[HSEsol] P1 Pd1 Ru1 [F-43m]: computed band gap = 0.00 eV
[AM05] Mg2GaGe [P21/m] (remark: doubtful: it includes the strain energy of another functional's geometry): formation energy = -0.15 eV per atom
[PET-OMat-S (machine-learned potential)] Hf1 Mn6 Ta5 [Cmmm]: formation energy = -0.28 eV per atom
[r²SCAN] wolframite-type scandium orthotantalate: volume = 11.7 Å³ per atom